DFT results

## amorphous indium-zinc oxide (1:5 In:Zn), O atom (neighbours Zn at 1.97 Å (which has 4 O), Zn at 1.98 Å (4 O), Zn at 2.00 Å (3 O), In at 2.14 Å (5 O); 3.66 Å from the defect) at an O vacancy (charge 0; the missing O was bonded to 1 In and 3 Zn; nearest metals Zn at 1.6 Å, Zn at 1.7 Å, In at 2.2 Å, Zn at 2.6 Å and Zn at 3.1 Å), 1 eV broadening, energy scale calibrated to ZnO's measured peak
r2SCAN with half a core hole results
remark: such values missed their lab check; a learned potential made the glass
oxygen K-edge photoabsorption onset (defined by σ reaching 0.25 Mb): 531.27 eV
centre of gravity of the oxygen K-edge X-ray absorption spectrum over 528–548 eV: 538.98 eV
energy position of peak 1 of 4 in the O K-edge X-ray absorption near-edge structure: 532.4 eV
E_peak (O K-edge XAS, 2nd of 4 peaks): 536.3 eV
energy of the 3rd of 4 peaks in the O K-edge XAS spectrum: 539.4 eV
O K-edge XANES peak energy (peak 4 of 4): 544.7 eV

## amorphous gallium-zinc oxide (1:5 Ga:Zn), O atom (of a hydroxyl; neighbours Zn at 2.02 Å (which has 4 O), Zn at 2.06 Å (5 O), Zn at 2.06 Å (4 O); H at 0.975 Å; 0.97 Å from the defect) at interstitial H (charge +1; as a hydroxyl; nearest metals Zn at 2.4 Å, Zn at 2.4 Å, Zn at 2.5 Å, Zn at 2.6 Å and Zn at 2.8 Å), 1 eV broadening, energy scale calibrated to ZnO's measured peak
r2SCAN with half a core hole results
remark: such values missed their lab check; a learned potential made the glass; includes a lasting rearrangement of the glass
oxygen K-edge photoabsorption onset (defined by σ reaching 0.25 Mb): 534.05 eV
centre of gravity of the oxygen K-edge X-ray absorption spectrum over 528–548 eV: 540.09 eV
energy position of peak 1 of 2 in the O K-edge X-ray absorption near-edge structure: 539.0 eV
E_peak (O K-edge XAS, 2nd of 2 peaks): 544.6 eV

## amorphous InGaZnO_x (In/Ga/Zn molar ratio 3/2/1), O atom (neighbours Ga at 1.92 Å (which has 5 O), In at 2.17 Å (6 O), In at 2.20 Å (5 O), In at 2.32 Å (5 O)), defect-free, quenched sample 1, 1 eV broadening, energy scale calibrated to ZnO's measured peak
r2SCAN with half a core hole results
remark: such values missed their lab check; a learned potential made the glass
oxygen K-edge photoabsorption onset (defined by σ reaching 0.25 Mb): 531.96 eV
centre of gravity of the oxygen K-edge X-ray absorption spectrum over 528–548 eV: 538.67 eV
energy position of peak 1 of 3 in the O K-edge X-ray absorption near-edge structure: 533.7 eV
E_peak (O K-edge XAS, 2nd of 3 peaks): 538.4 eV
energy of the 3rd of 3 peaks in the O K-edge XAS spectrum: 540.7 eV

## amorphous In-Zn oxide (In:Zn = 1:3), O atom (neighbours Zn at 1.90 Å (which has 4 O), Zn at 2.02 Å (4 O), Zn at 2.04 Å (4 O), In at 2.07 Å (5 O); 2.38 Å from the defect) at an O vacancy (charge +2; the missing O was bonded to 2 In and 2 Zn; nearest metals Zn at 2.3 Å, Zn at 2.4 Å, In at 2.5 Å, In at 2.6 Å and Zn at 2.9 Å), 1 eV broadening, energy scale calibrated to ZnO's measured peak
r2SCAN with half a core hole results
remark: such values missed their lab check; a learned potential made the glass
oxygen K-edge photoabsorption onset (defined by σ reaching 0.25 Mb): 531.68 eV
centre of gravity of the oxygen K-edge X-ray absorption spectrum over 528–548 eV: 538.92 eV
energy position of peak 1 of 2 in the O K-edge X-ray absorption near-edge structure: 534.1 eV
E_peak (O K-edge XAS, 2nd of 2 peaks): 538.0 eV

## amorphous InGaZnO_x (In/Ga/Zn molar ratio 2/1/1), O atom (neighbours Ga at 1.84 Å (which has 4 O), Ga at 1.90 Å (4 O), In at 2.14 Å (5 O); 2.1 Å from the defect) at an O vacancy (charge +2; the missing O was bonded to 1 In, 2 Ga and 1 Zn; nearest metals In at 1.9 Å, Ga at 2.2 Å, Zn at 2.2 Å, Ga at 2.3 Å and Zn at 2.9 Å), 1 eV broadening, energy scale calibrated to ZnO's measured peak
r2SCAN with half a core hole results
remark: such values missed their lab check; a learned potential made the glass
oxygen K-edge photoabsorption onset (defined by σ reaching 0.25 Mb): 531.53 eV
centre of gravity of the oxygen K-edge X-ray absorption spectrum over 528–548 eV: 539.06 eV
energy position of peak 1 of 3 in the O K-edge X-ray absorption near-edge structure: 532.4 eV
E_peak (O K-edge XAS, 2nd of 3 peaks): 535.0 eV
energy of the 3rd of 3 peaks in the O K-edge XAS spectrum: 539.3 eV

## amorphous In-Ga-Zn oxide (In:Ga:Zn = 4:1:1), O atom (neighbours Ga at 1.88 Å (which has 4 O), Zn at 1.93 Å (4 O), Zn at 2.00 Å (4 O), In at 2.39 Å (6 O)), defect-free, quenched sample 7, 1 eV broadening, energy scale calibrated to ZnO's measured peak
LAK with a full core hole on r2SCAN geometries results
remark: such values missed their lab check; a learned potential made the glass
oxygen K-edge photoabsorption onset (defined by σ reaching 0.25 Mb): 532.37 eV
centre of gravity of the oxygen K-edge X-ray absorption spectrum over 528–548 eV: 538.51 eV
energy position of peak 1 of 4 in the O K-edge X-ray absorption near-edge structure: 534.5 eV
E_peak (O K-edge XAS, 2nd of 4 peaks): 536.7 eV
energy of the 3rd of 4 peaks in the O K-edge XAS spectrum: 540.2 eV
O K-edge XANES peak energy (peak 4 of 4): 544.9 eV

## amorphous InGaZnO_x (In/Ga/Zn molar ratio 3/1/1), O atom (neighbours Ga at 1.87 Å (which has 4 O), In at 2.18 Å (5 O), In at 2.26 Å (3 O), In at 2.34 Å (6 O); 2.45 Å from the defect) at an O vacancy (charge 0; the missing O was bonded to 2 In and 1 Ga; nearest metals In at 1.4 Å, Ga at 1.8 Å, In at 2.9 Å, In at 3.3 Å and Zn at 3.5 Å), 1 eV broadening, energy scale calibrated to ZnO's measured peak
r2SCAN with a full core hole results
remark: such values missed their lab check; a learned potential made the glass; includes a lasting rearrangement of the glass
oxygen K-edge photoabsorption onset (defined by σ reaching 0.25 Mb): 531.59 eV
centre of gravity of the oxygen K-edge X-ray absorption spectrum over 528–548 eV: 538.64 eV
energy position of peak 1 of 5 in the O K-edge X-ray absorption near-edge structure: 533.7 eV
E_peak (O K-edge XAS, 2nd of 5 peaks): 536.9 eV
energy of the 3rd of 5 peaks in the O K-edge XAS spectrum: 539.0 eV
O K-edge XANES peak energy (peak 4 of 5): 542.7 eV

## amorphous In-Ga-Zn oxide (In:Ga:Zn = 4:2:3), O atom (of a hydroxyl; neighbours In at 2.15 Å (which has 5 O), In at 2.34 Å (6 O), In at 2.52 Å (5 O); H at 0.978 Å; 0.98 Å from the defect) at interstitial H (charge +1; as a hydroxyl; nearest metals In at 2.6 Å, In at 2.7 Å, In at 2.8 Å, In at 2.9 Å and Ga at 3.1 Å), 1 eV broadening, energy scale calibrated to ZnO's measured peak
LAK with a full core hole on r2SCAN geometries results
remark: such values missed their lab check; a learned potential made the glass
oxygen K-edge photoabsorption onset (defined by σ reaching 0.25 Mb): 533.30 eV
centre of gravity of the oxygen K-edge X-ray absorption spectrum over 528–548 eV: 538.99 eV
energy position of peak 1 of 2 in the O K-edge X-ray absorption near-edge structure: 535.5 eV
E_peak (O K-edge XAS, 2nd of 2 peaks): 547.3 eV

## amorphous InGaZnO_x (In/Ga/Zn molar ratio 5/1/6), hydroxyl's O at interstitial H (charge +1)
r2SCAN with half a core hole results
remark: such values missed their lab check; a learned potential made the glass; some sites aren't minima in HSE06; some sites include a lasting rearrangement of the glass
mean E_onset at the O K edge (8 sites bonded to 1 In + 2 Zn, threshold 0.25 Mb, broadening 1 eV, calibrated to expt. ZnO peak): 533.48 eV
site-averaged O K-edge XANES centroid (30 sites, range 528–548 eV, broadening 1 eV, aligned to the experimental ZnO peak): 539.87 eV
center of gravity of the O K-edge absorption spectrum between 528 and 548 eV (broadened by 1 eV, calibrated against the measured peak of ZnO, lowest of 30 sites): 539.33 eV
highest O K-edge XAS centroid among 30 sites (528–548 eV window, 1 eV broadening, aligned to the experimental peak of ZnO): 540.36 eV
site-to-site variation (1σ) in the O K-edge XAS centroid energy across 30 sites: 0.25 eV
E_centroid (O K-edge XAS, 528–548 eV, 1 eV broadening, calibrated to expt. ZnO peak, avg. of the 11 sites bonded to 2 In + 1 Zn): 539.83 eV

## amorphous indium-gallium oxide (1:1 In:Ga), O atom (neighbours Ga at 1.94 Å (which has 4 O), Ga at 1.95 Å (4 O), Ga at 2.17 Å (5 O), In at 2.25 Å (5 O)), defect-free, quenched sample 8, 1 eV broadening, energy scale calibrated to ZnO's measured peak
LAK with a full core hole on r2SCAN geometries results
remark: such values missed their lab check; a learned potential made the glass
oxygen K-edge photoabsorption onset (defined by σ reaching 0.25 Mb): 532.95 eV
centre of gravity of the oxygen K-edge X-ray absorption spectrum over 528–548 eV: 538.22 eV
energy position of peak 1 of 2 in the O K-edge X-ray absorption near-edge structure: 534.8 eV
E_peak (O K-edge XAS, 2nd of 2 peaks): 538.2 eV

## low-density amorphous InGaZnO4 (5.24 g/cm³), O atom (neighbours Ga at 1.85 Å (which has 4 O), Ga at 1.86 Å (4 O), In at 2.14 Å (5 O)), defect-free, quenched sample 7, 1 eV broadening, energy scale calibrated to ZnO's measured peak
r2SCAN with half a core hole results
remark: such values missed their lab check; a learned potential made the glass
oxygen K-edge photoabsorption onset (defined by σ reaching 0.25 Mb): 532.19 eV
centre of gravity of the oxygen K-edge X-ray absorption spectrum over 528–548 eV: 539.03 eV
energy position of peak 1 of 2 in the O K-edge X-ray absorption near-edge structure: 536.5 eV
E_peak (O K-edge XAS, 2nd of 2 peaks): 538.8 eV

## amorphous InGaZnO_x (In/Ga/Zn molar ratio 1/2/1), O atom (neighbours Ga at 1.85 Å (which has 4 O), Ga at 1.86 Å (4 O), Zn at 2.03 Å (4 O); 3.43 Å from the defect) at an O vacancy (charge 0; the missing O was bonded to 1 In, 1 Ga and 1 Zn; nearest metals In at 1.3 Å, Ga at 1.7 Å, Zn at 3.2 Å, In at 3.4 Å and Zn at 3.5 Å), 1 eV broadening, energy scale calibrated to ZnO's measured peak
r2SCAN with half a core hole results
remark: such values missed their lab check; a learned potential made the glass; includes a lasting rearrangement of the glass
oxygen K-edge photoabsorption onset (defined by σ reaching 0.25 Mb): 532.69 eV
centre of gravity of the oxygen K-edge X-ray absorption spectrum over 528–548 eV: 539.01 eV
energy position of peak 1 of 2 in the O K-edge X-ray absorption near-edge structure: 534.4 eV
E_peak (O K-edge XAS, 2nd of 2 peaks): 538.8 eV

## amorphous indium-zinc oxide (5:1 In:Zn), O atom (neighbours Zn at 1.97 Å (which has 4 O), In at 2.12 Å (6 O), In at 2.21 Å (6 O), In at 2.29 Å (3 O); 3.16 Å from the defect) at an O vacancy (charge 0; the missing O was bonded to 3 In; nearest metals In at 1.6 Å, In at 1.9 Å, In at 2.1 Å, In at 3.6 Å and In at 3.6 Å), 1 eV broadening, energy scale calibrated to ZnO's measured peak
LAK with a full core hole on r2SCAN geometries results
remark: such values missed their lab check; a learned potential made the glass
oxygen K-edge photoabsorption onset (defined by σ reaching 0.25 Mb): 531.83 eV
centre of gravity of the oxygen K-edge X-ray absorption spectrum over 528–548 eV: 537.87 eV
energy of the sole O K-edge XANES peak: 534.7 eV

## amorphous gallium-zinc oxide (1:1 Ga:Zn), O atom (neighbours Ga at 1.92 Å (which has 4 O), Ga at 1.93 Å (4 O), Zn at 2.08 Å (4 O), Ga at 2.18 Å (5 O)), defect-free, quenched sample 3, 1 eV broadening, energy scale calibrated to ZnO's measured peak
r2SCAN with half a core hole results
remark: such values missed their lab check; a learned potential made the glass
oxygen K-edge photoabsorption onset (defined by σ reaching 0.25 Mb): 533.28 eV
centre of gravity of the oxygen K-edge X-ray absorption spectrum over 528–548 eV: 538.66 eV
energy position of peak 1 of 2 in the O K-edge X-ray absorption near-edge structure: 535.4 eV
E_peak (O K-edge XAS, 2nd of 2 peaks): 537.2 eV

## amorphous InGaZnO_x (In/Ga/Zn molar ratio 2/3/1), O atom (of a hydroxyl; neighbours Ga at 1.93 Å (which has 4 O), Ga at 2.17 Å (5 O); H at 0.971 Å; 0.97 Å from the defect) at interstitial H (charge +1; as a hydroxyl; nearest metals Ga at 2.4 Å, Ga at 2.7 Å, Ga at 2.7 Å, Ga at 3.4 Å and In at 3.5 Å), 1 eV broadening, energy scale calibrated to ZnO's measured peak
r2SCAN with half a core hole results
remark: such values missed their lab check; a learned potential made the glass
oxygen K-edge photoabsorption onset (defined by σ reaching 0.25 Mb): 534.60 eV
centre of gravity of the oxygen K-edge X-ray absorption spectrum over 528–548 eV: 540.01 eV
energy position of peak 1 of 3 in the O K-edge X-ray absorption near-edge structure: 537.0 eV
E_peak (O K-edge XAS, 2nd of 3 peaks): 539.6 eV
energy of the 3rd of 3 peaks in the O K-edge XAS spectrum: 545.8 eV

## amorphous InGaZnO_x (In/Ga/Zn molar ratio 2/1/3), random O atom, defect-free
LAK with a full core hole on r2SCAN geometries results
remark: such values missed their lab check; a learned potential made the glass
arithmetic mean of the oxygen K-edge onsets of the 5 sites with bonds to 2 indium, 1 gallium and 1 zinc atoms (defined at 0.25 Mb, 1 eV spectral broadening, energy axis calibrated with the measured ZnO peak): 532.11 eV
mean E_onset at the O K edge (8 sites bonded to 2 In + 2 Zn, threshold 0.25 Mb, broadening 1 eV, calibrated to expt. ZnO peak): 531.66 eV
mean E_onset at the O K edge (6 sites bonded to 3 In + 1 Zn, threshold 0.25 Mb, broadening 1 eV, calibrated to expt. ZnO peak): 531.68 eV
arithmetic mean of the oxygen K-edge onsets of the 4 sites with bonds to 1 indium, 1 gallium and 1 zinc atoms (defined at 0.25 Mb, 1 eV spectral broadening, energy axis calibrated with the measured ZnO peak): 531.89 eV
arithmetic mean of the oxygen K-edge onsets of the 11 sites with bonds to 1 indium, 1 gallium and 2 zinc atoms (defined at 0.25 Mb, 1 eV spectral broadening, energy axis calibrated with the measured ZnO peak): 532.34 eV
mean E_onset at the O K edge (4 sites bonded to 1 In + 3 Zn, threshold 0.25 Mb, broadening 1 eV, calibrated to expt. ZnO peak): 531.83 eV

## amorphous In-Zn oxide (In:Zn = 1:2), O atom (neighbours Zn at 1.96 Å (which has 4 O), In at 2.15 Å (5 O), In at 2.15 Å (4 O), Zn at 2.21 Å (5 O); 2.2 Å from the defect) at an O vacancy (charge +2; the missing O was bonded to 1 In and 3 Zn; nearest metals Zn at 2.0 Å, Zn at 2.1 Å, Zn at 2.5 Å, In at 2.8 Å and In at 2.9 Å), 1 eV broadening, energy scale calibrated to ZnO's measured peak
r2SCAN with half a core hole results
remark: such values missed their lab check; a learned potential made the glass; includes a lasting rearrangement of the glass
oxygen K-edge photoabsorption onset (defined by σ reaching 0.25 Mb): 531.17 eV
centre of gravity of the oxygen K-edge X-ray absorption spectrum over 528–548 eV: 538.50 eV
energy position of peak 1 of 3 in the O K-edge X-ray absorption near-edge structure: 533.5 eV
E_peak (O K-edge XAS, 2nd of 3 peaks): 537.3 eV
energy of the 3rd of 3 peaks in the O K-edge XAS spectrum: 543.3 eV

## amorphous InGaZnO_x (In/Ga/Zn molar ratio 1/1/4), mean spectrum of 8 random O atoms, defect-free, quenched sample 5, 1 eV broadening, energy scale calibrated to ZnO's measured peak
r2SCAN with a full core hole results
remark: such values missed their lab check; a learned potential made the glass
oxygen K-edge photoabsorption onset (defined by σ reaching 0.25 Mb): 531.97 eV
centre of gravity of the oxygen K-edge X-ray absorption spectrum over 528–548 eV: 538.57 eV
energy of the sole O K-edge XANES peak: 534.3 eV

## amorphous Ga-Zn oxide (Ga:Zn = 5:1), O atom (neighbours Ga at 1.86 Å (which has 4 O), Ga at 1.90 Å (5 O), Ga at 2.13 Å (5 O), Zn at 2.15 Å (3 O); 3.45 Å from the defect) at an O vacancy (charge 0; the missing O was bonded to 2 Ga and 1 Zn; nearest metals Zn at 1.6 Å, Ga at 1.7 Å, Ga at 1.7 Å, Ga at 3.2 Å and Ga at 3.7 Å), 1 eV broadening, energy scale calibrated to ZnO's measured peak
LAK with a full core hole on r2SCAN geometries results
remark: such values missed their lab check; a learned potential made the glass
oxygen K-edge photoabsorption onset (defined by σ reaching 0.25 Mb): 532.43 eV
centre of gravity of the oxygen K-edge X-ray absorption spectrum over 528–548 eV: 539.17 eV
energy position of peak 1 of 2 in the O K-edge X-ray absorption near-edge structure: 535.0 eV
E_peak (O K-edge XAS, 2nd of 2 peaks): 541.4 eV

## amorphous gallium-zinc oxide (2:1 Ga:Zn), O atom (neighbours Ga at 1.80 Å (which has 4 O), Ga at 1.83 Å (4 O)), defect-free, quenched sample 6, 1 eV broadening, energy scale calibrated to ZnO's measured peak
r2SCAN with half a core hole results
remark: such values missed their lab check; a learned potential made the glass
oxygen K-edge photoabsorption onset (defined by σ reaching 0.25 Mb): 531.98 eV
centre of gravity of the oxygen K-edge X-ray absorption spectrum over 528–548 eV: 538.75 eV
energy position of peak 1 of 2 in the O K-edge X-ray absorption near-edge structure: 534.3 eV
E_peak (O K-edge XAS, 2nd of 2 peaks): 536.8 eV

## amorphous indium-gallium oxide (1:5 In:Ga), O atom (neighbours Ga at 1.80 Å (which has 4 O), Ga at 1.90 Å (5 O), Ga at 2.10 Å (5 O)), defect-free, quenched sample 4, 1 eV broadening, energy scale calibrated to ZnO's measured peak
r2SCAN with a full core hole results
remark: such values missed their lab check; a learned potential made the glass
oxygen K-edge photoabsorption onset (defined by σ reaching 0.25 Mb): 532.32 eV
centre of gravity of the oxygen K-edge X-ray absorption spectrum over 528–548 eV: 538.79 eV
energy position of peak 1 of 2 in the O K-edge X-ray absorption near-edge structure: 534.2 eV
E_peak (O K-edge XAS, 2nd of 2 peaks): 538.9 eV

## amorphous indium-zinc oxide (1:1 In:Zn), O atom (neighbours In at 2.08 Å (which has 6 O), In at 2.11 Å (6 O), In at 2.16 Å (5 O)), defect-free, quenched sample 7, 1 eV broadening, energy scale calibrated to ZnO's measured peak
LAK with a full core hole on r2SCAN geometries results
remark: such values missed their lab check; a learned potential made the glass
oxygen K-edge photoabsorption onset (defined by σ reaching 0.25 Mb): 530.97 eV
centre of gravity of the oxygen K-edge X-ray absorption spectrum over 528–548 eV: 538.09 eV
energy position of peak 1 of 5 in the O K-edge X-ray absorption near-edge structure: 532.2 eV
E_peak (O K-edge XAS, 2nd of 5 peaks): 534.3 eV
energy of the 3rd of 5 peaks in the O K-edge XAS spectrum: 536.5 eV
O K-edge XANES peak energy (peak 4 of 5): 539.5 eV

## amorphous In-Ga-Zn oxide (In:Ga:Zn = 2:1:2), O atom (neighbours Ga at 1.83 Å (which has 4 O), Zn at 1.97 Å (3 O), In at 2.13 Å (4 O); 2.75 Å from the defect) at an O vacancy (charge 0; the missing O was bonded to 2 In and 1 Zn; nearest metals In at 1.7 Å, In at 1.9 Å, Zn at 2.0 Å, Zn at 2.9 Å and Ga at 3.6 Å), 1 eV broadening, energy scale calibrated to ZnO's measured peak
LAK with a full core hole on r2SCAN geometries results
remark: such values missed their lab check; a learned potential made the glass
oxygen K-edge photoabsorption onset (defined by σ reaching 0.25 Mb): 531.85 eV
centre of gravity of the oxygen K-edge X-ray absorption spectrum over 528–548 eV: 538.09 eV
energy position of peak 1 of 3 in the O K-edge X-ray absorption near-edge structure: 534.5 eV
E_peak (O K-edge XAS, 2nd of 3 peaks): 536.4 eV
energy of the 3rd of 3 peaks in the O K-edge XAS spectrum: 544.7 eV

## amorphous indium-gallium oxide (2:1 In:Ga), O atom (neighbours In at 2.08 Å (which has 5 O), In at 2.10 Å (6 O), In at 2.24 Å (6 O); 2.49 Å from the defect) at an O vacancy (charge 0; the missing O was bonded to 4 In; nearest metals In at 1.9 Å, In at 2.1 Å, In at 2.2 Å, In at 2.6 Å and In at 3.6 Å), 1 eV broadening, energy scale calibrated to ZnO's measured peak
LAK with a full core hole on r2SCAN geometries results
remark: such values missed their lab check; a learned potential made the glass; it may ionize in a larger cell
oxygen K-edge photoabsorption onset (defined by σ reaching 0.25 Mb): 531.17 eV
centre of gravity of the oxygen K-edge X-ray absorption spectrum over 528–548 eV: 538.24 eV
energy position of peak 1 of 3 in the O K-edge X-ray absorption near-edge structure: 532.6 eV
E_peak (O K-edge XAS, 2nd of 3 peaks): 535.5 eV
energy of the 3rd of 3 peaks in the O K-edge XAS spectrum: 538.4 eV

## a-Ga2O3, O atom (of a hydroxyl; neighbours Ga at 1.96 Å (which has 5 O), Ga at 2.05 Å (6 O), Ga at 2.14 Å (5 O); H at 0.992 Å; 0.99 Å from the defect) at interstitial H (charge +1; as a hydroxyl; nearest metals Ga at 2.4 Å, Ga at 2.4 Å, Ga at 2.5 Å, Ga at 2.5 Å and Ga at 2.6 Å), 1 eV broadening, energy scale calibrated to ZnO's measured peak
r2SCAN with half a core hole results
remark: such values missed their lab check; a learned potential made the glass
oxygen K-edge photoabsorption onset (defined by σ reaching 0.25 Mb): 534.47 eV
centre of gravity of the oxygen K-edge X-ray absorption spectrum over 528–548 eV: 540.78 eV
energy position of peak 1 of 3 in the O K-edge X-ray absorption near-edge structure: 536.1 eV
E_peak (O K-edge XAS, 2nd of 3 peaks): 541.3 eV
energy of the 3rd of 3 peaks in the O K-edge XAS spectrum: 544.5 eV

## amorphous InGaZnO_x (In/Ga/Zn molar ratio 3/1/2), O atom (neighbours Ga at 1.85 Å (which has 4 O), Zn at 2.06 Å (4 O), In at 2.08 Å (5 O)), defect-free, quenched sample 6, 1 eV broadening, energy scale calibrated to ZnO's measured peak
LAK with a full core hole on r2SCAN geometries results
remark: such values missed their lab check; a learned potential made the glass
oxygen K-edge photoabsorption onset (defined by σ reaching 0.25 Mb): 531.67 eV
centre of gravity of the oxygen K-edge X-ray absorption spectrum over 528–548 eV: 538.33 eV
energy position of peak 1 of 2 in the O K-edge X-ray absorption near-edge structure: 534.3 eV
E_peak (O K-edge XAS, 2nd of 2 peaks): 546.8 eV

## amorphous InGaZnO_x (In/Ga/Zn molar ratio 1/1/2), O atom (of a hydroxyl; neighbours Ga at 1.85 Å (which has 4 O), Zn at 2.20 Å (4 O), In at 2.22 Å (5 O); H at 1.015 Å; 1.01 Å from the defect) at interstitial H (charge +1; as a hydroxyl; nearest metals Ga at 2.5 Å, In at 2.7 Å, Zn at 2.7 Å, Zn at 2.7 Å and Zn at 2.9 Å), 1 eV broadening, energy scale calibrated to ZnO's measured peak
r2SCAN with a full core hole results
remark: such values missed their lab check; a learned potential made the glass
oxygen K-edge photoabsorption onset (defined by σ reaching 0.25 Mb): 533.37 eV
centre of gravity of the oxygen K-edge X-ray absorption spectrum over 528–548 eV: 539.97 eV
energy of the sole O K-edge XANES peak: 539.4 eV